Calculated properties

At the DFT-PBEsol level, the (100) surface of Rb2NiSb2 (space group Cmcm) (7.3 Å film) shows a surface energy of 0.2 J/m2. According to r2SCAN+rVV10, monoclinic Zr₂TaSe₂S₃Te (space group Cm) has a density of states within about 0.4 eV of the Fermi level of 0.370 states/eV per atom and an energy of mixing from Zr2TaSe5Te and Zr2TaS5Te in the Cm structure of -5.037 meV/atom. At the PET-OMat-S (machine-learned potential) level, monoclinic Mg₃Y₂Lu₂Co₂ (space group P2/m) shows a shear modulus (Hill average) of 24.22 GPa, a Young's modulus (Hill average) of 61.64 GPa, a highest zone-centre vibration of the computed cell of 249.2 cm⁻¹, an energy of mixing from Mg3Y4Co2 and Mg3Lu4Co2 in the P2/m structure of 9.709 meV/atom, a Poisson's ratio (Hill average) of 0.273 and a longitudinal speed of sound in a polycrystal of 3.694 km/s. According to DFT-PBEsol, the triclinic CdGe₂O₅ (1 0 0) surface (space group P-1) (thickness t = 9.7 Å) has an ionization energy of 7.0 eV. At the WC level, a neutral Ga interstitial in SrAg2InGa (space group Imm2) (25-atom cell) shows a density of states within about 0.4 eV of the Fermi level of 0.406 states/eV per atom. According to HSE12+SOC, orthorhombic CdHg₂S₂Se (space group Cmc2₁) has a calculated widest gap near the Fermi level of 1.073 eV and a calculated gap between filled and empty levels of 1.073 eV. At the DFT-HSE06 level, orthorhombic AlVO₄ (space group Cmcm) (remark: doubtful: it includes the strain energy of another functional's geometry) shows an energy of formation of -2.7 eV/atom. At the r2SCAN+D3(BJ) level, Ga2AsSb (space group P21) shows a density of states within about 0.2 eV of the Fermi level of 0.356 states/eV per atom. At the BEEF-vdW level, orthorhombic V₂Cu (space group Fmmm) shows a volume of 13 Å³/atom. According to DFT-PBEsol, Al_Ni in orthorhombic FeCoNi (space group Imm2) (1 of 9 replaced) has a substitution energy of -1.1 eV. According to vdW-DF3-opt1, the tetragonal Mg₃Pd₂In (1 1 0) surface (space group P4/mmm) (thickness t = 8.7 Å) (remark: doubtful: it includes the strain energy of another functional's geometry) has a surface energy of 1.1 J/m2. At the DFT-r2SCAN level, the (100) surface of Pd2Au3Sn2 (space group C2/m) (13.8 Å film) shows a density of states within about 0.2 eV of the Fermi level of 0.247 states/eV per atom. According to DFT-r2SCAN, monoclinic RaIrPtSe₂O₄ (space group C2) has a mean distance from O to its 2 nearest neighbours of 2.016 Å and a mean distance from Se to its 2 nearest neighbours of 2.433 Å. According to r2SCAN+D3(BJ), a sheet of PdSe6I2 (space group P-1) (2 layers) has a mean electron mass of 2.10 m_e. At the DFT-r2SCAN level, Pd6SnTe2 (space group Cm) shows a lattice constant a of 5.734 Å, a lattice constant b of 5.733 Å and a lattice constant c of 10.78 Å. According to HSEsol, the (100) surface of SnPtO4 (space group Cmmm) (9.8 Å film) has an electron affinity of 7.6 eV.